{"compound": "MnP-type iridium monosilicide", "space_group": "Pnma", "method": "r2SCAN", "spectral position of the reflectivity minimum [nm]": 690, "reflectance at the dip [%]": 35}
{"compound": "BaGaInPt2", "space_group": "P4/nmm", "method": "r2SCAN", "bandwidth of hyperbolic dispersion [eV]": 0.00, "mean imaginary dielectric constant ε₂ due to interband transitions at wavelengths of 800 to 2500 nm": 34}